DFT results

When a (110) slab of Sr$_{3}$Au$_{2}$Sn (P4/mmm) (10.7 Å thick film) is calculated with HSE12, the density of states within about 0.2 eV of the Fermi level is 0.417 states/eV per atom.